Computed values

an isolated pair of neutral Rh and Hf atoms, lowest electronic state found, spin-unrestricted by scalar-relativistic r2SCAN => net number of unpaired spins at a separation of 0.35 Å 1, net number of unpaired spins at a separation of 0.4 Å 1, net number of unpaired spins at a separation of 0.45 Å 3, net number of unpaired spins at a separation of 0.5 Å 3, net number of unpaired spins at a separation of 0.6 Å 3, net number of unpaired spins at a separation of 0.7 Å 3
isolated system of one neutral boron atom and one neutral titanium atom, lowest electronic state found, spin-unrestricted by scalar-relativistic Hartree-Fock (remark: unlike r2SCAN's) => net number of unpaired spins at a separation of 0.15 Å 1, net number of unpaired spins at a separation of 0.2 Å 1, net number of unpaired spins at a separation of 1.5 Å 5, net number of unpaired spins at a separation of 1.6 Å 5